DFT results

We ran DFT-LDA on the (100) Au8Sn surface (I4/mmm) (d_slab = 8.8 Å) and found that its work function Φ is 5.1 eV.
When the (100) Ta4Rh5 surface (I4/mmm) (d_slab = 16.8 Å) is calculated with HISS, the work function Φ is 4.4 eV.
We ran HISS+SOC on the (010) MgTe2 surface (Pnnm) (d_slab = 17.6 Å) and found that its ionization energy is 5.4 eV.
We ran r²SCAN+D3(BJ) on NbWSSe3 (Pmn2_1) and found that its average volume per atom is 21 A^3/atom.
When the (110) Co2AlSi surface (P4/mmm) (d_slab = 7.6 Å) is calculated with r²SCAN, the surface energy σ is 2.1 J m-2.
We ran HSE12s on a Ca_{Sn} center in RuSn2 (I4/mcm) (1/16 substitution) and found that its near-Fermi-level density of states (DOS, window half-width ≈ 0.4 eV) is 0.469 states/eV per atom.
We ran LDA+U on La7NdRh2Ag6 (Fmm2) and found that its magnetization M is 0.3 Bohr magnetons per atom.
We ran r²SCAN+SOC on the (010) PtSn4-type IrSn4 surface (d_slab = 5.7 Å) (remark: doubtful) and found that its near-Fermi-level density of states (DOS, window half-width ≈ 0.2 eV) is 0.573 states/eV per atom.
When a Pt_{Al} center in MnAl (P4/mmm) (1/16 substitution) is calculated with HSE, the near-Fermi-level density of states (DOS, window half-width ≈ 0.4 eV) is 0.398 states/eV per atom, the spin polarisation of the electronic states near the Fermi level is -35.76 %, the net spin magnetization integrated over the cell is 54.66 Bohr magnetons and the maximum site-projected spin moment is 3.692 Bohr magnetons.
When ZnCdSiF8 (Cm) is calculated with PBEsol+D3 (remark: doubtful: it includes the strain energy of another functional's geometry), the enthalpy of mixing ΔH_mix from the C2/m end members Zn2SiF8 and Cd2SiF8 is 1.080 meV per atom.
When La5InSe4 (I4/m) is calculated with PET-OMat-S (machine-learned potential), the average volume per atom is 30 A^3/atom.
We ran r²SCAN on the (010) Ru2CoNiGe4 surface (Cm) (d_slab = 3.7 Å) and found that its work function Φ is 4.8 eV.
We ran TM on a neutral V_{Ga} center (site 7 of 7) in Ga7P2Sb5 (Cm) (42-site supercell, all Δμ = 0 relative to the elemental phases) (remark: doubtful: it includes the strain energy of another functional's geometry) and found that its E_form is 2.7 eV.
When a neutral Pb_{Se} center (site 1 of 3) in Pb4Cd2Se5Te (P-3m1) (supercell size: 36 atoms) is calculated with GGA-PBEsol, the calculated HOMO-LUMO energy gap ΔEHL is 0.000 eV.
When a neutral Y vacancy (site 4 of 4) in Y4Al2O9 (P21/c) (60-atom cell, from the pure elements) is calculated with r²SCAN, the E_form is 15.1 eV.
We ran GGA-PBEsol on a W_{Si} center in Cr3Si-type Mo3Si (1/8 substitution) and found that its energy of substitution is 2.5 eV.